crystal & space group & functional & result & expt. \\
\hline
hexagonal Al$_3$Hf$_3$C$_5$ & No. 194 & r²SCAN & density 8.60 g/cm³; energy above competing phases -4 meV/atom; cohesive energy 6.89 eV/atom; states at Fermi level 0.07 per eV per atom & - \\
ZrPdSn & F-43m & r2SCAN+rVV10 & density 8.26 g/cm³; energy above competing phases -142 meV/atom; cohesive energy 5.50 eV/atom & density = 8.32 g/cm³ (AgAsMg type, powder, X-ray density) \\
CsNa2Au3Bi2 & R-3m & r2SCAN+rVV10 & density 8.46 g/cm³; cohesive energy 2.80 eV/atom & - \\
RbNpF6 & Fm-3m & r²SCAN & density 3.13 g/cm³; energy above competing phases 24 meV/atom; cohesive energy 4.81 eV/atom & - \\
rhombohedral CrAsTe$_3$ & No. 166 & r2SCAN+rVV10 & density 6.26 g/cm³; cohesive energy 3.06 eV/atom & - \\
monoclinic In$_3$Ho$_5$ & No. 12 & r²SCAN & density 8.54 g/cm³; energy above competing phases 13 meV/atom; states at Fermi level 0.85 per eV per atom & - \\
monoclinic V$_2$O$_3$F$_4$ & No. 15 & r2SCAN+U & density 3.32 g/cm³; energy above competing phases -13 meV/atom & - \\
α-SnSe & Pnma & vdW-DF-cx & density 6.26 g/cm³; energy above competing phases -88 meV/atom & density = 6.18 g/cm³ (theoretical (fully dense) density) \\
Hf2Ti3Al & P-6m2 & r²SCAN & density 7.78 g/cm³; energy above competing phases 105 meV/atom; cohesive energy 5.15 eV/atom; states at Fermi level 0.94 per eV per atom & - \\
PtSe2Br6 & P-1 & r2SCAN+rVV10 & density 5.13 g/cm³; energy above competing phases 60 meV/atom; cohesive energy 2.49 eV/atom & - \\
monoclinic IrCsCl$_5$ & No. 13 & r2SCAN+rVV10 & density 4.64 g/cm³; energy above competing phases 36 meV/atom; cohesive energy 3.33 eV/atom & - \\
rhombohedral Pb$_2$SbTe$_2$ & No. 166 & r2SCAN+rVV10 & density 7.94 g/cm³; energy above competing phases 56 meV/atom; cohesive energy 3.14 eV/atom & - \\
cubic perchlorate of potash & No. 216 & PBE & density 2.04 g/cm³; energy above competing phases 71 meV/atom; cohesive energy 3.06 eV/atom & density = 2.177 g/cm³ (cubic, 613 K, X-ray density, X-ray powder diffraction) \\
NaIrSe2 & Fd-3m & r²SCAN & density 7.73 g/cm³; energy above competing phases 38 meV/atom; cohesive energy 4.03 eV/atom & - \\
tetragonal AlNiAc$_2$O$_6$ & No. 139 & r2SCAN+U & density 8.97 g/cm³; energy above competing phases 38 meV/atom & - \\
orthorhombic ReCr$_3$O$_8$ & No. 65 & r²SCAN & density 6.49 g/cm³; energy above competing phases 11 meV/atom; cohesive energy 5.54 eV/atom; states at Fermi level 0.17 per eV per atom & - \\